First-principles data

Within DFT (PBEsol), YInGa [No. 156] is found to have a formation energy per atom of -0.55 eV atom⁻¹. Within DFT (PBEsol), ordered Sn₀.₅Ge₀.₅N [No. 194] is found to have a formation energy per atom of 0.33 eV atom⁻¹. Within hybrid DFT (HSE06), In₃BN₂P₂ [No. 115] (remark: doubtful: it includes the strain energy of another functional's geometry) is found to have a formation energy per atom of 0.05 eV atom⁻¹. ScCdPd₄ [No. 216] was studied in hybrid DFT (HSE06), where its formation energy per atom equals -0.66 eV atom⁻¹. KPSSe2 [Immm] was studied in DFT (PBEsol), where its formation energy per atom equals -0.55 eV atom⁻¹. B₃GaP₄ [No. 156] was studied in r2SCAN+D4+SOC, where its formation energy per atom equals -0.29 eV atom⁻¹. Within DFT (PBEsol), TiCoNiAl [No. 47] is found to have a formation energy per atom of -0.54 eV atom⁻¹. Sr₂PbS₃ [No. 164] was studied in PET-OMat-S (machine-learned potential), where its formation energy per atom equals -1.62 eV atom⁻¹. Rh₃AsP [No. 24] was studied in PET-MAD-S 1.6 (machine-learned potential), where its formation energy per atom equals -0.63 eV atom⁻¹. Within DFT (r2SCAN), Sr2RhAg [P4/mmm] is found to have a formation energy per atom of -0.19 eV atom⁻¹. ScAg₄Al [No. 216] was studied in DFT (PBEsol), where its formation energy per atom equals -0.09 eV atom⁻¹. Bi6WO12 [R-3] was studied in r2SCAN+D3(BJ), where its formation energy per atom equals -1.57 eV atom⁻¹. Within SevenNet-0 (machine-learned potential), TaPt8 [I4/mmm] is found to have a formation energy per atom of -0.39 eV atom⁻¹. Within hybrid DFT (HSE06), La₃Zn₂ [No. 71] is found to have a formation energy per atom of -0.21 eV atom⁻¹. Within PET-MAD-S 1.6 (machine-learned potential), CaZnPH [No. 166] is found to have a formation energy per atom of -0.83 eV atom⁻¹. Within DFT (PBEsol), ordered SrSe₀.₅S₂.₅ [No. 1] is found to have a formation energy per atom of -1.08 eV atom⁻¹.